DFT results

SevenNet-0 (machine-learned potential) gives Ba<sub>2</sub>InReO<sub>6</sub> (Fm-3m) an E<sub>f</sub> of -2.14 eV/atom.
DFT (r2SCAN) predicts that SrPbGe<sub>2</sub>O<sub>6</sub> (P4/mmm) (+2.25% strain applied along the [001] axis) has a strain-induced change in total energy of 4.138 meV atom⁻¹ and a uniaxial stress σ (positive in tension) of 5.290 GPa.
DFT (PBE) predicts that BaNbAsO6 (P312) has a theoretical minimum direct energy gap of 2.034 eV.
MACE-MPA-0+D3(BJ) (machine-learned potential) predicts that ordered Ga<sub>0.5</sub>Al<sub>0.5</sub>As<sub>0.5</sub>Sb<sub>0.5</sub> (P3m1) ((0001) in-plane biaxial strain of -1%) has a strain-induced change in total energy of 2.146 meV atom⁻¹ and a direction-averaged in-plane stress σ<sub>ip</sub> (positive for tension) of -1.365 GPa.